compound & space group & theory & states at Fermi level with spin-orbit coupling [per eV per atom] \\
\hline
Sr2PtZn3Ga4 & P-4m2 & r²SCAN & 0.42 \\